protonolysis reaction In(CH₃)I₂(g) + HI(g) → InI₃(g) + CH₄(g)
functional: ωB97X-D3(BJ)
In-C distance (reacting bond in the first reactant): 2.12 Å
In-C Mayer bond order (reacting bond in the first reactant): 1.07
Hirshfeld charge on the In in the first reactant: 0.49 e
H-I distance (reacting bond in the second reactant): 1.61 Å
H-I Mayer bond order (reacting bond in the second reactant): 0.99